decomposition step of surface-bound cyclic C(CH2CH2)CHCHCHCHCH to cyclic C(CHCH2)CHCHCHCHCH plus adsorbed H on Ru(10-15); rev-vdW-DF2; C-H distance in the transition state (breaking bond) 1.43 Å; magnitude of the transition state's imaginary frequency (rigid slab) 729 cm-1; net Bader charge on the adsorbate in the transition state -0.42 e; zero-point correction to the forward barrier -0.13 eV
reaction Me-amd* → CH3NC(CH3)NCH2* + H* on Ir(111), Me-amd: N,N'-dimethylacetamidinate; rev-vdW-DF2; C-H distance in the transition state (breaking bond) 1.41 Å; magnitude of the transition state's imaginary frequency (rigid slab) 696 cm-1; net Bader charge on the adsorbate in the transition state -0.17 e; zero-point correction to the forward barrier -0.15 eV
formation of cyclo[CCHCHCHCHCH]* and H* from C6H6* on the (111) surface of Mo; rev-vdW-DF2; C-H distance in the transition state (breaking bond) 1.78 Å; magnitude of the transition state's imaginary frequency (rigid slab) 697 cm-1; net Bader charge on the adsorbate in the transition state -1.09 e; zero-point correction to the forward barrier -0.11 eV
the reaction CH2CH(CH)O* + O* → CH2CH(C)O* + OH* on Rh(211); rev-vdW-DF2; C-H distance in the transition state (breaking bond) 1.36 Å; H-O distance in the transition state (forming bond) 1.27 Å; magnitude of the transition state's imaginary frequency (rigid slab) 1539 cm-1; net Bader charge on the adsorbate in the transition state -1.30 e; zero-point correction to the forward barrier -0.14 eV